{"compound": "PbZr₂SnO₈", "space_group": "#35", "method": "PBEsol", "mean distance from Zr to its 6 nearest neighbours [Å]": 2.101}
{"compound": "ZrSnSiGeO₈", "space_group": "#47", "method": "r2SCAN", "mean distance from Zr to its 6 nearest neighbours [Å]": 2.058}
{"compound": "HfZrTi6N8", "space_group": "P2/m", "method": "r2SCAN", "mean distance from Zr to its 6 nearest neighbours [Å]": 2.244, "mean distance from Hf to its 6 nearest neighbours [Å]": 2.212}
{"compound": "HfZrW₂N₄O₄", "space_group": "#8", "method": "PBEsol", "mean distance from Zr to its 6 nearest neighbours [Å]": 2.164, "mean distance from Hf to its 6 nearest neighbours [Å]": 2.146}
{"compound": "HfZr₂TiO₈", "space_group": "#21", "method": "PBEsol", "mean distance from Zr to its 6 nearest neighbours [Å]": 2.083}
{"compound": "ZrWO₅", "space_group": "#9", "method": "LDA", "mean distance from Zr to its 6 nearest neighbours [Å]": 2.112}
{"compound": "HfZrTiGeO8", "space_group": "Pmmm", "method": "PBE", "mean distance from Zr to its 6 nearest neighbours [Å]": 2.096}